According to a mean-field microkinetic model on RPBE//rev-vdW-DF2 (worse than guessing on published processes), thermal ALD of molybdenum films on Mo(110) from MoBr4, with Zn(C2H5)2 as the second reactant (doses: 10 Pa for 2 s then 100 Pa for 10 s, with 5 s purges) (remark: this model missed its lab check; self-limited growth, with solid C favoured) has a net Mo growth per cycle (200 °C) of 3.5 atoms/nm².